According to r²SCAN, the intermetallic Mg2PdIn(100) surface in P4/mmm, No. 123 (terminated by half a plane of PdIn, with 2 Mg beneath) has a specific surface energy of 1.07 J m-2.
At the r²SCAN level, the (101) facet of barium dysprosium palladium oxide BaDy2PdO5 in P4/mbm, No. 127 (Dy-terminated, with 2 O beneath) shows a specific surface energy of 1.37 J m-2.
According to r²SCAN, the (01-1) facet of indium gallium oxide InGa7O12 in P-1, No. 2 (terminated by 4 Ga, with O beneath) has a specific surface energy of 1.06 J m-2.
According to r²SCAN, the (111) surface of FeCoGe4 in Cmmm (ending in 2 Ge over FeCo) has a specific surface energy of 1.16 J m-2.
At the r²SCAN level, the Cr4GeS8(110) surface in F-43m, No. 216 (terminated by S (out of CrS2), with CrS (out of CrS2) and Cr2GeS4 beneath) shows a specific surface energy of 0.63 J m-2.
At the r2SCAN+U level, the 6H-A phase of Ba3NiSb2O9(10-10) surface (terminated by half a plane of Ba2Ni2, with O beneath) shows a specific surface energy of 0.94 J m-2.
According to r2SCAN+rVV10, the (10-1) surface of Nb2Se9 in P-1 (ending in Se over Se and Se) has a specific surface energy of 0.17 J m-2.
According to r²SCAN, the (010) surface of Rh8Zn5B4 in Cmmm (ending in half a plane of Zn over 2 Rh) has a specific surface energy of 1.83 J m-2.
According to r²SCAN, the intermetallic PdPt2(001) surface in I4/mmm, No. 139 (terminated by half a plane of Pd, with Pt beneath) has a specific surface energy of 2.07 J m-2.
At the r²SCAN level, the (01-13) facet of iron cobalt germanide Fe3Co4Ge2 in P-3m1, No. 164 (Fe3Co4Ge2-terminated, with Fe3Co4Ge2 beneath) shows a specific surface energy of 1.97 J m-2.
At the r²SCAN level, the (110) facet of terbium copper antimonide Tb3Cu3Sb4 in I-43d, No. 220 (terminated by half a plane of Sb, with TbCu beneath) shows a specific surface energy of 1.14 J m-2.
At the r2SCAN+rVV10 level, the (101) facet of barium zinc sulfide BaZnS2 in Pnma, No. 62 (Zn-terminated, with Ba beneath) shows a specific surface energy of 0.62 J m-2.